{"compound": "Nb4AlGeC2(11-20) surface", "space_group": "P-6m2, hexagonal", "system": "7.9 Å film", "method": "r2SCAN", "theoretical band gap [eV]": 0.00}
{"compound": "BeHfSi(11-20) surface", "space_group": "P6_3/mmc, hexagonal", "system": "5.5 Å film", "method": "LDA", "theoretical band gap [eV]": 0.00}
{"compound": "V3SiC(001) surface", "space_group": "Pnma, orthorhombic", "system": "5.6 Å film", "method": "HSE06", "theoretical band gap [eV]": 0.00}
{"compound": "HfRh6Al5", "space_group": "Cmmm", "system": "(010) surface, 18.9 Å film", "method": "HSE06", "theoretical band gap [eV]": 0.00}
{"compound": "CaMg3F8", "space_group": "Immm, orthorhombic", "method": "PBEsol", "theoretical band gap [eV]": 6.71}
{"compound": "GeSb2Te4", "space_group": "Cm, monoclinic", "method": "rev-vdW-DF2", "theoretical band gap [eV]": 0.25}
{"compound": "Tl2MnGeCl6(10-10) surface", "space_group": "R-3, rhombohedral", "system": "8.3 Å film", "method": "HSE06", "remark": "not the ground state; doubtful: the cells may differ in a second way, such as a distortion that only some of them made, so their differences needn't come from the stated change", "theoretical band gap [eV]": 4.26}
{"compound": "RbLiTe", "space_group": "P4/nmm, tetragonal", "method": "HSE06", "theoretical band gap [eV]": 3.08}
{"compound": "K3BAs2", "space_group": "C2/c, monoclinic", "method": "HISS", "theoretical band gap [eV]": 2.19}
{"compound": "La3Pt2NiZnSn2(110) surface", "space_group": "Amm2, orthorhombic", "system": "7.8 Å film", "method": "HSE06", "theoretical band gap [eV]": 0.00}
{"compound": "Rb2CdSnCl6(10-10) surface", "space_group": "R-3, rhombohedral", "system": "6.6 Å film", "method": "TASK", "theoretical band gap [eV]": 3.74}
{"compound": "Cs2SnCl4Br2", "space_group": "I4/mmm", "method": "HSEsol", "theoretical band gap [eV]": 3.42}